Task: estimate the rev-vdW-DF2 on r²SCAN+rVV10 geometries result for one H2 molecule in amorphous SiO2 (at one cell's bottleneck, in a ring of 7 Si and 7 O atoms, centred 2.05 Å from the nearest atom of the undisturbed glass, closest contact H to O 2.40 Å) (remark: not checked against measurements; a learned potential made the glass).
Answer: permeation activation energy E$_{P}$ (maximum along the most favorable pathway through the glass, measured from the free gas) 0.32 eV and diffusion activation energy E$_{D}$ (maximum along the most favourable pathway through the glass, measured from the most stable site) 0.45 eV

Task: estimate the rev-vdW-DF2 on r²SCAN+rVV10 geometries result for one Cl2 molecule in porous organosilicate glass (SiCOH) with two methyl groups to three Si (modelled as Si27C18O45H54) (at one cell's bottleneck, centred 2.44 Å from the nearest atom of the undisturbed glass, closest contact Cl to H 2.81 Å) (remark: not checked against measurements; the glass is a bond-switching model; for the intact gas, which may also react with the glass).
Answer: permeation activation energy E$_{P}$ (maximum along the most favorable pathway through the glass, measured from the free gas) -0.20 eV and diffusion activation energy E$_{D}$ (maximum along the most favourable pathway through the glass, measured from the most stable site) 0.28 eV